1. Mg₁₄AlSb (P6̄m2): r2SCAN meta-GGA density 2.308 g/cm^3, mean nearest-neighbour (NN) spacing 3.090 Å, mean distance between the aluminum site and the 12 closest atoms 3.124 Å